Computed values

HgPb3S3Se in R3m by HSE06 → computed smallest direct gap 1.063 eV